| Compound | Space group | System | Method | Result | experimental value |
|---|---|---|---|---|---|
| Sc₄PdGa₃ | Pmm2 | neutral missing Pd atom (VPd), 32-atom cell | HSE03 | density of electronic states g(E) within roughly 0.4 eV on either side of the Fermi level 0.637 states/eV per atom | - |
| KBa₃Nb₄O₁₂ | P4/mmm | substitutional Cl impurity at the O site (ClO) (site 3 of 3), 1 in 24 | HSE03 | density of electronic states g(E) within roughly 0.4 eV on either side of the Fermi level 0.222 states/eV per atom | - |
| Au₂Cu₃InSn₆ | P3̄m1 | - | r2SCAN+SOC | density of electronic states g(E) within roughly 0.4 eV on either side of the Fermi level 0.385 states/eV per atom | - |
| CaNi₄B | P6/mmm | substitutional Ga impurity at the B site (GaB), 1 in 6 | HSE06 | density of electronic states g(E) within roughly 0.4 eV on either side of the Fermi level 0.378 states/eV per atom | - |
| Pt3Al | I4/mcm | - | r2SCAN | density of electronic states g(E) within roughly 0.4 eV on either side of the Fermi level 0.482 states/eV per atom | - |
| Mg3Ru2Ga3 | P-62m | Ni substituting for Ru, 1 in 6 | rev-vdW-DF2 | density of electronic states g(E) within roughly 0.4 eV on either side of the Fermi level 0.489 states/eV per atom | - |
| TiCu₃ | Fm3̄m | - | PBEsol | density of electronic states g(E) within roughly 0.4 eV on either side of the Fermi level 0.675 states/eV per atom | - |
| SrNiSnGe₂ | I4mm | neutral missing Sn atom (VSn), 25-atom cell | HSE06 | density of electronic states g(E) within roughly 0.4 eV on either side of the Fermi level 0.313 states/eV per atom | - |
| C15 TiCo2 | Fd-3m | Cd substituting for Ti, 1 in 8 | LAK | density of electronic states g(E) within roughly 0.4 eV on either side of the Fermi level 1.308 states/eV per atom | - |
| Sr₂Ag₄In₃Al | P4̄m2 | neutral In antisite on the Ag site (InAg) (site 1 of 3), 30-atom cell | HSE06 | density of electronic states g(E) within roughly 0.4 eV on either side of the Fermi level 0.410 states/eV per atom | - |
| MnGaGe | P4/nmm | - | SOGGA11 | density of electronic states g(E) within roughly 0.4 eV on either side of the Fermi level 0.664 states/eV per atom; spin polarization near the Fermi level -15.90 %; maximum site-projected spin moment 2.142 Bohr magnetons | ordered moment = 1.66 μB (Cu2Sb type, for Mn, M(I) site) |
| Ni₅PdGe₃ | Amm2 | - | PBEsol | density of electronic states g(E) within roughly 0.4 eV on either side of the Fermi level 0.473 states/eV per atom; ΔE_mix vs. P6̄2m Pd₂Ge and P6̄2m Ni₂Ge 39.61 meV/atom | - |